tetragonal Tl5Te2I [I4/mcm, No. 140], (0 0 1) surface / r²SCAN+rVV10 / VBM depth below vacuum 4.62 eV
cubic ScIr3B [Pm-3m, No. 221], (1 1 1) surface / DFT (r2SCAN) / E_vac − E_F 5.13 eV